Computed values

DFT-HSE06 gives ScAg2Si2 [I4/mmm, no. 139] a volume per atom of 17.5 A^3/atom.